zinc-blende InP in F-43m, (110) surface by r2SCAN+rVV10 => valence band maximum below the vacuum level 5.41 eV; vs measured: ionisation energy 5.69 eV ((110) face, photothreshold)
Mg₆SeS₅ (131) surface in C2/m, No. 12 by r2SCAN => valence band maximum below the vacuum level 5.72 eV
Zn₂SnS₄ (101) surface in I4̄2m, No. 121 by r2SCAN => valence band maximum below the vacuum level 6.60 eV
ThOTe (001) surface in P4/nmm, No. 129 by r2SCAN => valence band maximum below the vacuum level 5.85 eV